HSE06 hybrid DFT predicts that Fe2Nb4O13 [C2/m] has a largest atomic moment of 3.72 μB, a magnetisation of 0.00 T and a lead of parallel spins over the best other order of -208 meV per magnetic atom.
r2SCAN meta-GGA gives N2PSScTh2 [R3m] a density of 7.28 g/cm³, an energy above competing phases of 62 meV/atom and a cohesive energy of 6.59 eV/atom.